Simulation summary

## hexagonal CsMnI$_{3}$ (P6$_{3}$/mmc), point defect Sr$_{\mathrm{Cs}}$, 1/6 substitution
DFT (PBE) results
average distance from the dopant site to its 12 nearest neighbors: 4.083 Å
change in average atomic volume: 0.213 %

## tetragonal NiMn (P4/mmm), point defect Hg$_{\mathrm{Ni}}$, 1/18 substitution
DFT (PBEsol) results
average distance from the dopant site to its 12 nearest neighbors: 2.700 Å
change in average atomic volume: 6.932 %

## L12 PdNi3 (Pm-3m), Au substituting for Ni, 16.7% Au
DFT (PBE) results
average distance from the dopant site to its 12 nearest neighbors: 2.642 Å
change in average atomic volume: 7.732 %

## monoclinic GaAl$_{3}$ (C2/m), point defect B$_{\mathrm{Ga}}$, 1/9 substitution
DFT (PBE) results
average distance from the dopant site to its 12 nearest neighbors: 2.825 Å
change in average atomic volume: -0.513 %

## monoclinic La$_{3}$YO$_{6}$ (Pm), point defect F$_{\mathrm{O}}$ (site 6 of 6), 16.7% F doping
r2SCAN meta-GGA results
remark: doubtful: the result may have an error that comes from the set-up or the analysis
average distance from the dopant site to its 12 nearest neighbors: 2.880 Å

## cubic BaZrO3 (Pm-3m), In substituting for Ba, 1 in 7
DFT-LDA results
remark: doubtful: the result may have an error that comes from the set-up or the analysis
average distance from the dopant site to its 12 nearest neighbors: 2.941 Å

## hexagonal CaHgGeSb$_{2}$ (P$\bar{6}$m2), point defect Sc$_{\mathrm{Ca}}$, 12.5% Sc doping
r2SCAN meta-GGA results
remark: doubtful: the cells may differ in a second way, such as a distortion that only some of them made, so their differences needn't come from the stated change
average distance from the dopant site to its 12 nearest neighbors: 3.492 Å

## CdCsF3 (R-3m, no. 166), Ca_Cs, +3% biaxial strain in the (111) plane (indexed on the ordered cell), 1 in 8
DFT (PBE) results
average distance from the dopant site to its 12 nearest neighbors: 2.998 Å
change in average atomic volume: -1.569 %

## PbGeO3 (Pm-3m), Ga substituting for Pb, 25% Ga
DFT (PBEsol) results
average distance from the dopant site to its 12 nearest neighbors: 2.650 Å
change in average atomic volume: 1.323 %